Calculated properties

Formula, System, Functional, Remark, Energy of the adsorbed products relative to the separated reactants [eV], Reaction energy from the separated reactants to the separated products [eV], ΔE_des (gaseous product) [eV]
non-crystalline HfO₂ with an areal fluorine density of 6.7 atoms nm⁻², "reaction F* + HfCp(NMe2)3 → NMe2* + Hf(C5H5)F(NMe2)2 (HfCp(NMe2)3 = (cyclopentadienyl)tris(dimethylamido)hafnium), in-plane cell area 1.19 nm²", ωB97M-V//r²SCAN+rVV10, not checked against measurements; one patch of a glass that a learned potential made; the slab has a lower form, -1.87, -0.21, 1.66